Computed values

When diffusion of the substitutional Zn–V_Ni complex along the [1-10]-axis Σ3 (112) symmetric tilt grain boundary of NiAl (CsCl type) is calculated with RPBE (remark: not checked against measurements), the defect formation energy at the boundary minus that of the same defect in bulk NiAl is -0.47 eV.